First-principles data

[r2SCAN meta-GGA] La2IrZn16 [R3m], 193Ir Mössbauer parameters: Ir isomer shift relative to Ir metal = -0.69 mm/s
[GW (G0W0 from r2SCAN)] Mg2InPN4 [Pmn21]: computed VBM–CBM gap = 3.63 eV